Relaxed structures from a DFT study of these cases:
- bis(ethylcyclopentadienyl)ruthenium adsorbed on a full inhibitor layer of butanethiol (bound by BuSH → C4H9S* + H*; 4.4 per nm²) on bare NiSi(010), in the setting Pnma, whose b is the shortest axis
- the reaction Ru(EtCp)2 → C14H17Ru* + H* (by C-H scission; Ru(EtCp)2 = bis(ethylcyclopentadienyl)ruthenium) at a full inhibitor layer of butanethiol (bound by BuSH → C4H9S* + H*; 4.4 per nm²) on bare NiSi(010), in the setting Pnma, whose b is the shortest axis
- the reaction [C4H9S]* + Ru(EtCp)2 → EtCp* + [C4H9S]Ru(EtCp) (Ru(EtCp)2 = bis(ethylcyclopentadienyl)ruthenium) at a full inhibitor layer of butanethiol (bound by BuSH → C4H9S* + H*; 4.4 per nm²) on bare NiSi(010), in the setting Pnma, whose b is the shortest axis
- the reaction Ru(EtCp)2 → Ru(EtCp)* + EtCp* (Ru(EtCp)2 = bis(ethylcyclopentadienyl)ruthenium) at a full inhibitor layer of butanethiol (bound by BuSH → C4H9S* + H*; 4.4 per nm²) on bare NiSi(010), in the setting Pnma, whose b is the shortest axis
- bis(ethylcyclopentadienyl)ruthenium adsorbed on a full inhibitor layer of butanethiol (bound by BuSH → C4H9S* + H*; 4.4 per nm²), less one molecule per cell, on bare NiSi(010), in the setting Pnma, whose b is the shortest axis
- the reaction [C4H9S]* + Ru(EtCp)2 → EtCp* + [C4H9S]Ru(EtCp) (Ru(EtCp)2 = bis(ethylcyclopentadienyl)ruthenium) at a full inhibitor layer of butanethiol (bound by BuSH → C4H9S* + H*; 4.4 per nm²), less one molecule per cell, on bare NiSi(010), in the setting Pnma, whose b is the shortest axis
- the reaction Ru(EtCp)2 → Ru(EtCp)* + EtCp* (Ru(EtCp)2 = bis(ethylcyclopentadienyl)ruthenium) at a full inhibitor layer of butanethiol (bound by BuSH → C4H9S* + H*; 4.4 per nm²), less one molecule per cell, on bare NiSi(010), in the setting Pnma, whose b is the shortest axis

They can include metastable forms and reference structures, such as a clean host or a free molecule. Learned potentials proposed many of the starting structures, and made any amorphous part.

A slab (C16H40Ni40S4Si40), relaxed in r2SCAN+rVV10 with the first 32 atoms held:
140
Lattice="10.1792 0 0 0 11.0949 0 0 0 27.5" pbc="T T F"
Si 4.181 0.468 6
Si 9.271 0.468 6
Si 1.636 2.305 6
Si 6.726 2.305 6
Ni 5.048 3.819 6
Ni 10.138 3.819 6
Ni 2.503 4.502 6
Ni 7.593 4.502 6
Si 4.181 6.016 6
Si 9.271 6.016 6
Si 1.636 7.853 6
Si 6.726 7.853 6
Ni 5.048 9.367 6
Ni 10.138 9.367 6
Ni 2.503 10.049 6
Ni 7.593 10.049 6
Ni 2.586 1.045 7.674
Ni 7.676 1.045 7.674
Ni 0.041 1.728 7.674
Ni 5.131 1.728 7.674
Si 3.453 3.242 7.674
Si 8.543 3.242 7.674
Si 0.908 5.079 7.674
Si 5.998 5.079 7.674
Ni 2.586 6.593 7.674
Ni 7.676 6.593 7.674
Ni 0.041 7.276 7.674
Ni 5.131 7.276 7.674
Si 3.453 8.79 7.674
Si 8.543 8.79 7.674
Si 0.908 10.626 7.674
Si 5.998 10.626 7.674
Si 4.181 0.47 9.319
Si 9.288 0.461 9.341
Si 1.626 2.327 9.318
Si 6.705 2.348 9.293
Ni 5.018 3.827 9.334
Ni 10.13 3.829 9.348
Si 4.186 6.035 9.349
Si 1.631 7.855 9.325
Ni 2.497 10.042 9.325
Ni 2.493 4.51 9.381
Ni 7.582 4.51 9.39
Si 9.255 6.042 9.356
Si 6.707 7.839 9.351
Ni 5.023 9.354 9.36
Ni 10.127 9.36 9.364
Ni 7.589 10.031 9.366
Ni 2.612 1.056 10.94
Ni 7.644 1.061 10.902
Ni 5.129 1.736 11.022
Si 8.591 3.195 11.019
Si 0.864 5.135 11.016
Si 5.943 5.078 11.035
Ni 2.584 6.61 10.995
Ni 7.651 6.601 11.04
Si 0.964 10.645 10.982
Si 5.965 10.671 10.959
Ni 0.082 1.714 11.084
Si 3.464 3.233 11.052
Ni 0.069 7.289 11.07
Ni 5.117 7.257 11.106
Si 8.541 8.729 11.06
Si 3.394 8.781 11.054
Ni 7.559 4.472 12.426
Ni 7.488 10.048 12.434
Si 9.155 0.423 12.526
Ni 2.423 4.503 12.546
Ni 4.995 9.407 12.476
Si 4.191 0.398 12.611
Si 1.676 2.336 12.616
Si 6.772 2.384 12.605
Ni 10.135 3.844 12.618
Si 4.166 5.917 12.612
Ni 10.114 9.452 12.584
Ni 5.007 3.768 12.707
Si 9.19 5.98 12.659
Si 1.637 7.91 12.661
Si 6.703 7.931 12.687
Ni 2.451 10.077 12.658
H 2.011 1.74 13.923
H 9.318 6.574 14.019
H 1.866 7.302 14.001
H 6.94 7.388 14.051
S 7.771 1.098 14.19
S 1.159 4.543 14.43
S 1.002 10.427 14.365
S 4.623 5.052 14.602
H 7.025 5.222 15.017
H 9.425 8.354 14.994
H 9.528 2.253 15.292
H 2.901 3.167 15.413
C 8.492 2.072 15.582
H 7.97 3.032 15.588
C 6.124 5.467 15.589
H 1.778 8.509 15.613
C 1.891 3.439 15.718
H 1.305 2.521 15.792
H 6.111 6.541 15.78
C 1.006 9.261 15.785
C 9.825 8.608 15.981
H 0.377 6.631 16.342
H 9.12 9.328 16.414
H 1.307 9.868 16.644
H 8.575 0.241 16.69
H 5.978 3.605 16.663
H 8.885 6.875 16.784
C 9.874 7.339 16.823
C 8.375 1.3 16.886
C 6.017 4.679 16.886
H 2.436 5.14 16.903
C 1.916 4.185 17.041
H 7.347 1.355 17.262
H 0.893 4.432 17.35
H 8.111 4.706 17.392
H 5.063 4.923 17.368
H 0.195 1.672 17.534
H 3.623 3.128 17.811
C 9.364 1.786 17.939
C 7.155 4.963 17.86
H 9.226 2.856 18.122
C 2.609 3.381 18.138
H 7.198 6.039 18.063
H 2.091 2.427 18.28
C 0.101 7.56 18.274
H 1.113 7.965 18.353
H 0.08 6.623 18.838
H 9.602 8.26 18.772
H 6.903 3.127 18.988
H 9.415 11.04 19.078
C 9.248 1.012 19.244
C 6.981 4.202 19.168
H 3.202 5.084 19.346
C 2.661 4.14 19.457
H 8.255 1.127 19.685
H 6.069 4.515 19.68
H 1.654 4.38 19.808
H 7.821 4.367 19.846
H 9.981 1.355 19.977
H 3.156 3.559 20.238

A slab (C19H40Ni40S3Si40), relaxed in r2SCAN+rVV10 with the first 32 atoms held:
142
Lattice="10.1792 0 0 0 11.0949 0 0 0 32.5" pbc="T T F"
Si 4.181 0.468 6
Si 9.271 0.468 6
Si 1.636 2.305 6
Si 6.726 2.305 6
Ni 5.048 3.819 6
Ni 10.138 3.819 6
Ni 2.503 4.502 6
Ni 7.593 4.502 6
Si 4.181 6.016 6
Si 9.271 6.016 6
Si 1.636 7.853 6
Si 6.726 7.853 6
Ni 5.048 9.367 6
Ni 10.138 9.367 6
Ni 2.503 10.049 6
Ni 7.593 10.049 6
Ni 2.586 1.045 7.674
Ni 7.676 1.045 7.674
Ni 0.041 1.728 7.674
Ni 5.131 1.728 7.674
Si 3.453 3.242 7.674
Si 8.543 3.242 7.674
Si 0.908 5.079 7.674
Si 5.998 5.079 7.674
Ni 2.586 6.593 7.674
Ni 7.676 6.593 7.674
Ni 0.041 7.276 7.674
Ni 5.131 7.276 7.674
Si 3.453 8.79 7.674
Si 8.543 8.79 7.674
Si 0.908 10.626 7.674
Si 5.998 10.626 7.674
Si 4.195 0.441 9.314
Si 9.278 0.456 9.328
Si 1.625 2.333 9.301
Si 6.698 2.353 9.293
Si 4.181 6.04 9.345
Si 9.276 6.025 9.336
Si 1.65 7.849 9.343
Si 6.71 7.859 9.327
Ni 5.022 9.348 9.335
Ni 10.125 9.356 9.345
Ni 2.502 10.032 9.342
Ni 5.02 3.84 9.392
Ni 10.133 3.834 9.353
Ni 2.493 4.517 9.371
Ni 7.588 4.511 9.386
Ni 7.574 10.034 9.355
Ni 2.595 1.041 10.918
Ni 7.62 1.042 10.885
Ni 5.115 1.688 11.014
Si 3.418 3.193 11.018
Si 8.594 3.194 11.017
Si 0.898 5.161 11.029
Si 5.964 5.173 11.031
Ni 2.63 6.619 11.04
Ni 7.681 6.618 10.976
Ni 0.054 7.301 11.023
Si 0.934 10.644 10.959
Si 5.949 10.592 11.021
Ni 0.089 1.731 11.056
Ni 5.13 7.287 11.062
Si 3.448 8.793 11.09
Si 8.526 8.758 11.056
Ni 7.554 4.483 12.422
Si 9.165 0.427 12.46
Si 6.748 2.402 12.546
Ni 5.008 3.816 12.473
Ni 2.465 4.496 12.55
Ni 7.496 10.047 12.515
Si 4.149 0.384 12.581
Si 1.676 2.34 12.615
Ni 10.149 3.865 12.607
Si 9.196 5.995 12.635
Si 1.583 7.905 12.614
Si 6.719 7.912 12.649
Ni 10.088 9.447 12.567
Ni 2.407 10.088 12.619
Ni 4.984 9.385 12.681
Si 4.188 5.956 12.766
H 1.962 1.715 13.92
H 6.946 7.181 13.919
H 9.308 6.635 13.981
H 1.696 7.334 13.979
S 7.708 0.954 14.069
H 3.65 8.917 14.321
S 0.969 10.367 14.345
S 1.193 4.583 14.417
C 4.26 6.739 14.592
C 4.408 8.219 14.673
H 5.926 4.341 14.908
H 3.25 6.416 14.897
H 2.831 3.064 15.373
H 9.442 1.34 15.631
H 8.28 2.688 15.621
C 5.269 6.233 15.562
H 1.82 8.471 15.622
C 5.373 8.514 15.603
C 8.38 1.6 15.666
C 1.864 3.446 15.707
H 1.192 2.592 15.815
C 5.507 4.794 15.828
C 1.416 9.453 15.873
H 5.682 9.514 15.882
H 4.544 4.288 15.956
H 3.272 10.518 16.029
C 5.903 7.301 16.141
H 0.487 9.301 16.429
C 2.413 10.281 16.668
H 7.424 4.892 16.84
H 7.72 10.977 16.765
H 1.96 0.149 16.936
C 7.683 0.974 16.856
H 6.62 1.247 16.852
H 2.612 5.091 16.88
H 6.695 7.241 16.875
C 2.005 4.19 17.025
C 6.414 4.512 17.015
H 6.485 3.439 17.198
H 1.022 4.537 17.364
H 3.308 8.592 17.644
H 3.593 2.909 17.708
H 6.032 4.981 17.925
C 2.896 9.567 17.926
H 4.82 10.557 18.031
C 2.646 3.307 18.093
H 9.357 1.026 18.199
C 8.325 1.393 18.177
H 8.387 2.486 18.222
H 2.006 2.436 18.274
H 2.042 9.372 18.584
C 3.952 10.374 18.67
H 3.56 0.253 18.978
H 3.547 4.913 19.232
C 7.553 0.866 19.378
H 6.53 1.25 19.38
C 2.895 4.052 19.396
H 7.493 10.87 19.357
H 4.302 9.855 19.564
H 1.959 4.423 19.82
H 3.367 3.411 20.143
H 8.02 1.157 20.319

A molecule (C11H18RuS), relaxed in r2SCAN+rVV10:
31
C11H18RuS
C -2.151 2.831 -1.962
C -1.922 1.348 -2.215
C -1.93 0.533 -0.929
C -1.692 -0.954 -1.136
S -0.009 -1.332 -1.752
H -3.11 3.005 -1.468
H -1.37 3.24 -1.316
H -2.146 3.403 -2.89
H -0.966 1.199 -2.723
H -2.695 0.961 -2.889
H -1.164 0.92 -0.248
H -2.897 0.659 -0.424
H -2.397 -1.364 -1.863
H -1.812 -1.505 -0.201
Ru 1.77 -0.807 -0.599
C 1.757 0.799 0.721
C 1.504 -0.437 1.428
C 0.29 -0.76 2.234
C -0.042 -2.246 2.284
C 2.689 -1.251 1.267
C 3.65 -0.517 0.51
C 3.076 0.734 0.152
H 1.081 1.639 0.657
H 0.438 -0.382 3.254
H -0.556 -0.2 1.823
H -0.144 -2.647 1.274
H -0.973 -2.417 2.825
H 0.741 -2.812 2.791
H 2.826 -2.249 1.655
H 4.614 -0.883 0.192
H 3.542 1.495 -0.454

A slab (C30H58Ni40RuS4Si40), relaxed in r2SCAN+rVV10 with the first 32 atoms held:
173
Lattice="10.1792 0 0 0 11.0949 0 0 0 32.5" pbc="T T F"
Si 4.181 0.468 6
Si 9.271 0.468 6
Si 1.636 2.305 6
Si 6.726 2.305 6
Ni 5.048 3.819 6
Ni 10.138 3.819 6
Ni 2.503 4.502 6
Ni 7.593 4.502 6
Si 4.181 6.016 6
Si 9.271 6.016 6
Si 1.636 7.853 6
Si 6.726 7.853 6
Ni 5.048 9.367 6
Ni 10.138 9.367 6
Ni 2.503 10.049 6
Ni 7.593 10.049 6
Ni 2.586 1.045 7.674
Ni 7.676 1.045 7.674
Ni 0.041 1.728 7.674
Ni 5.131 1.728 7.674
Si 3.453 3.242 7.674
Si 8.543 3.242 7.674
Si 0.908 5.079 7.674
Si 5.998 5.079 7.674
Ni 2.586 6.593 7.674
Ni 7.676 6.593 7.674
Ni 0.041 7.276 7.674
Ni 5.131 7.276 7.674
Si 3.453 8.79 7.674
Si 8.543 8.79 7.674
Si 0.908 10.626 7.674
Si 5.998 10.626 7.674
Si 4.198 0.438 9.312
Si 9.273 0.459 9.331
Si 1.643 2.335 9.292
Si 6.691 2.343 9.3
Si 4.181 6.019 9.32
Si 9.259 6.033 9.344
Si 1.63 7.855 9.333
Si 6.736 7.871 9.317
Ni 5.031 9.35 9.336
Ni 10.117 9.363 9.348
Ni 2.5 10.03 9.335
Ni 5.018 3.831 9.401
Ni 10.131 3.839 9.357
Ni 2.49 4.512 9.365
Ni 7.584 4.511 9.395
Ni 7.575 10.043 9.369
Ni 2.611 1.024 10.925
Ni 7.605 1.054 10.906
Ni 5.107 1.659 11.041
Ni 0.119 1.763 10.99
Si 3.418 3.186 11.029
Si 8.563 3.18 11.035
Si 0.891 5.155 11.029
Si 5.982 5.164 11.034
Ni 2.611 6.607 10.999
Ni 7.666 6.648 11.016
Ni 0.02 7.305 11.032
Ni 5.157 7.288 10.978
Si 0.975 10.628 10.971
Si 5.953 10.557 11.043
Si 3.439 8.775 11.072
Si 8.53 8.833 11.109
Si 9.252 0.397 12.332
Ni 5.004 3.827 12.484
Ni 7.514 4.432 12.468
Si 4.136 0.315 12.574
Si 1.684 2.306 12.614
Si 6.687 2.316 12.639
Ni 10.15 3.821 12.589
Ni 2.451 4.472 12.583
Si 4.125 5.949 12.631
Si 9.179 5.931 12.608
Si 1.573 7.854 12.622
Ni 10.132 9.46 12.595
Ni 7.483 10.191 12.645
Si 6.809 8.008 12.659
Ni 4.964 9.279 12.716
Ni 2.428 10.011 12.676
H 1.936 1.677 13.93
H 9.3 6.539 13.957
H 1.657 7.219 13.956
H 7.245 7.467 13.97
S 7.282 0.849 14.223
S 4.371 7.429 14.307
S 1.144 4.626 14.394
S 1.02 10.316 14.416
H 6.269 6.027 14.872
H 9.564 8.061 15.078
H 5.153 1.401 15.185
H 10.075 2.166 15.349
C 5.461 6.484 15.449
H 5.542 9.983 15.355
H 2.357 2.79 15.452
H 4.215 4.741 15.463
C 6.056 0.949 15.609
H 1.876 8.369 15.581
C 1.552 3.463 15.752
C 1.101 9.108 15.794
C 9.937 8.442 16.034
H 5.899 7.223 16.123
C 0.328 2.692 16.207
C 4.679 5.417 16.193
H 8.395 6.129 16.219
C 5.764 10.671 16.182
H 6.476 1.627 16.355
H 9.206 9.187 16.37
H 1.94 4.107 16.548
H 6.394 4.166 16.528
H 9.738 3.396 16.553
H 3.701 11.071 16.596
H 0.613 6.591 16.675
H 1.42 9.693 16.663
H 6.656 10.28 16.687
H 3.864 5.872 16.765
H 9.136 0.415 16.875
H 1.407 0.986 16.912
H 4.006 8.622 16.949
C 10.028 7.294 17.029
C 5.589 4.618 17.122
C 4.578 10.702 17.143
H 4.338 2.846 17.208
C 8.706 6.556 17.176
C 0.653 1.681 17.299
H 7.912 7.233 17.51
C 9.596 0.907 17.737
C 4.273 9.333 17.736
H 6.077 5.3 17.828
H 4.77 0.327 17.945
C 4.831 3.543 17.891
H 8.773 5.741 17.901
H 0.184 7.66 18.006
H 8.849 1.576 18.175
H 1.109 2.189 18.156
H 2.421 7.066 18.253
H 5.139 8.932 18.27
H 3.439 9.377 18.441
H 9.834 0.14 18.478
H 5.503 2.964 18.531
H 4.063 3.988 18.526
H 0.931 4.826 18.491
C 2.481 6.346 19.053
C 1.691 5.161 19.182
H 8.844 4.412 19.981
H 8.819 7.282 19.958
C 3.362 6.409 20.172
H 2.109 2.362 20.291
H 7.394 5.378 20.252
C 2.085 4.478 20.38
H 4.084 7.187 20.366
H 0.415 9.228 20.509
H 0.526 3.052 20.568
C 8.054 4.634 20.703
C 1.581 3.149 20.845
C 9.466 7.319 20.821
H 7.467 3.728 20.862
Ru 1.288 6.454 20.875
C 3.118 5.264 20.989
C 0.231 8.351 21.111
H 3.63 5.027 21.908
C 9.519 6.343 21.868
C 8.647 5.136 22.014
C 1.755 2.906 22.339
C 0.877 8.022 22.34
H 9.223 4.338 22.491
H 1.298 1.961 22.635
H 2.811 2.863 22.612
H 7.832 5.375 22.709
C 0.331 6.786 22.803
H 1.637 8.606 22.834
H 1.296 3.71 22.917
H 0.602 6.277 23.716
